{"formula": "NaAlI4", "sg": "I-4, tetragonal", "case": "fixed CuAlI4 cell", "xc": "GGA-PBEsol", "lowest zone-center optical phonon frequency (negative if imaginary) [cm⁻¹]": 27.52, "mean electronic dielectric constant ε_∞": 4.019, "orientationally averaged refractive index in the long-wavelength limit": 2.005, "Δn (n_e − n_o)": -0.008}
{"formula": "MgCd2HgTe4", "sg": "I-42m, tetragonal", "xc": "GGA-PBEsol", "lowest zone-center optical phonon frequency (negative if imaginary) [cm⁻¹]": 29.33}
{"formula": "ZnHgS2", "sg": "P3m1, trigonal", "xc": "r²SCAN", "lowest zone-center optical phonon frequency (negative if imaginary) [cm⁻¹]": 18.45}
{"formula": "LaCuTe", "sg": "P-6m2, hexagonal", "xc": "GGA-PBEsol", "lowest zone-center optical phonon frequency (negative if imaginary) [cm⁻¹]": -41.33}
{"formula": "TiAuIn2", "sg": "P4/mmm", "xc": "PET-OMat-S (machine-learned potential)", "lowest zone-center optical phonon frequency (negative if imaginary) [cm⁻¹]": 49.43}
{"formula": "Cd4S2SeTe", "sg": "P3m1, trigonal", "xc": "PET-OMat-S+D3(BJ) (machine-learned potential)", "lowest zone-center optical phonon frequency (negative if imaginary) [cm⁻¹]": 10.80, "Tr(κ_L)/3 at room temperature [W/m-K]": 2.356, "phonon thermal conductivity κ_ph in the plane normal to c at room temperature [W/m-K]": 2.647, "c-axis component of the lattice thermal conductivity tensor at room temperature [W/m-K]": 1.772, "average lattice thermal conductivity of the isotopically pure crystal at room temperature [W/m-K]": 2.387}
{"formula": "BeCd3Se4", "sg": "I-42m, tetragonal", "xc": "PET-MAD-S 1.6 (machine-learned potential)", "lowest zone-center optical phonon frequency (negative if imaginary) [cm⁻¹]": 50.94}
{"formula": "Pt6CuSb", "sg": "Fm-3m", "xc": "r²SCAN", "lowest zone-center optical phonon frequency (negative if imaginary) [cm⁻¹]": 17.23}
{"formula": "LiCdAlTe3", "sg": "Cm, monoclinic", "xc": "GAM", "lowest zone-center optical phonon frequency (negative if imaginary) [cm⁻¹]": 41.72}
{"formula": "kesterite Cu2ZnSnSe4", "sg": "I-4", "case": "+1% biaxial strain in the (100) plane, other dimensions held", "xc": "r²SCAN", "lowest zone-center optical phonon frequency (negative if imaginary) [cm⁻¹]": 62.58}
{"formula": "Ag2CdSnSeSTe2", "sg": "Cm, monoclinic", "xc": "r²SCAN", "lowest zone-center optical phonon frequency (negative if imaginary) [cm⁻¹]": 25.01}
{"formula": "ScCd2BiO6", "sg": "R3, rhombohedral", "xc": "r²SCAN+D3(BJ)-ATM", "lowest zone-center optical phonon frequency (negative if imaginary) [cm⁻¹]": 93.91, "mean electronic dielectric constant ε_∞": 5.037, "orientationally averaged refractive index in the long-wavelength limit": 2.244}
{"formula": "TiRh5", "sg": "Cmmm", "xc": "GGA-PBEsol", "lowest zone-center optical phonon frequency (negative if imaginary) [cm⁻¹]": 143.4}
{"formula": "BaCuSn3", "sg": "I4mm, tetragonal", "case": "under biaxial strain of +1% in the (100) plane, other dimensions fixed", "xc": "GGA-PBEsol", "lowest zone-center optical phonon frequency (negative if imaginary) [cm⁻¹]": 64.19}
{"formula": "CdSiP2", "sg": "I-42d, tetragonal", "xc": "GGA-PBEsol", "lowest zone-center optical phonon frequency (negative if imaginary) [cm⁻¹]": 63.92}
{"formula": "Cu2GeSeTe2", "sg": "Cmc2_1, orthorhombic", "xc": "r²SCAN", "lowest zone-center optical phonon frequency (negative if imaginary) [cm⁻¹]": 38.91, "Tr(κ_L)/3 at room temperature [W/m-K]": 5.398, "average lattice thermal conductivity of the isotopically pure crystal at room temperature [W/m-K]": 5.490}
{"formula": "GaAl2P2Sb", "sg": "P3m1, trigonal", "xc": "PET-MAD-S 1.6 (machine-learned potential)", "lowest zone-center optical phonon frequency (negative if imaginary) [cm⁻¹]": 62.87, "Tr(κ_L)/3 at room temperature [W/m-K]": 29.71, "phonon thermal conductivity κ_ph in the plane normal to c at room temperature [W/m-K]": 35.77, "c-axis component of the lattice thermal conductivity tensor at room temperature [W/m-K]": 17.59, "average lattice thermal conductivity of the isotopically pure crystal at room temperature [W/m-K]": 30.17}
{"formula": "In2AlGaAs2Sb2", "sg": "Pm", "case": "+3% biaxial strain in the (001) plane", "xc": "PET-OMAD-S (machine-learned potential)", "lowest zone-center optical phonon frequency (negative if imaginary) [cm⁻¹]": 43.51}
{"formula": "Ti3Cr2", "sg": "R-3m", "case": "on the lattice of Ti3Mo2", "xc": "HSE", "lowest zone-center optical phonon frequency (negative if imaginary) [cm⁻¹]": -72.36}
{"formula": "L12 Ni3Sn", "sg": "Pm-3m, cubic", "xc": "DFT-LDA", "lowest zone-center optical phonon frequency (negative if imaginary) [cm⁻¹]": 148.4}
{"formula": "MnPt5", "sg": "Cmmm, orthorhombic", "xc": "MACE-MPA-0 (machine-learned potential)", "lowest zone-center optical phonon frequency (negative if imaginary) [cm⁻¹]": 85.61}
{"formula": "CrTiSi2C4", "sg": "P3m1, trigonal", "xc": "HSE", "lowest zone-center optical phonon frequency (negative if imaginary) [cm⁻¹]": 87.13}
{"formula": "LuScV2O8", "sg": "I-4, tetragonal", "xc": "GGA-PBEsol", "lowest zone-center optical phonon frequency (negative if imaginary) [cm⁻¹]": 138.0}
{"formula": "K2AgIrCl6", "sg": "P-3m1, trigonal", "xc": "r²SCAN", "lowest zone-center optical phonon frequency (negative if imaginary) [cm⁻¹]": -27.42}
{"formula": "AlBN2", "sg": "Pmc2_1, orthorhombic", "xc": "r²SCAN", "lowest zone-center optical phonon frequency (negative if imaginary) [cm⁻¹]": 264.4, "Tr(κ_L)/3 at room temperature [W/m-K]": 59.72, "average lattice thermal conductivity of the isotopically pure crystal at room temperature [W/m-K]": 60.72}
{"formula": "Mn2CoGa", "sg": "F-43m", "case": "+2.4% biaxial strain in the (001) plane", "xc": "r²SCAN", "lowest zone-center optical phonon frequency (negative if imaginary) [cm⁻¹]": 166.8}
{"formula": "GaSnSb", "sg": "P-3m1, trigonal", "xc": "r²SCAN", "lowest zone-center optical phonon frequency (negative if imaginary) [cm⁻¹]": 32.35}
{"formula": "MnSb2", "sg": "Pnnm, orthorhombic", "xc": "PET-OMat-S (machine-learned potential)", "lowest zone-center optical phonon frequency (negative if imaginary) [cm⁻¹]": 61.02}
{"formula": "SrNi", "sg": "P6_3/mmc, hexagonal", "case": "fixed BaNi cell", "xc": "r²SCAN", "lowest zone-center optical phonon frequency (negative if imaginary) [cm⁻¹]": 54.15}
{"formula": "A15 V3Ga", "case": "-3% (001) biaxial strain", "xc": "HSE", "lowest zone-center optical phonon frequency (negative if imaginary) [cm⁻¹]": 78.14}
{"formula": "MgWO4", "sg": "I41/a", "xc": "PET-OMat-S (machine-learned potential)", "lowest zone-center optical phonon frequency (negative if imaginary) [cm⁻¹]": -64.18}
{"formula": "Ge3Si2C", "sg": "P3m1, trigonal", "case": "-1% (10-10) biaxial strain", "xc": "r²SCAN", "lowest zone-center optical phonon frequency (negative if imaginary) [cm⁻¹]": 74.27}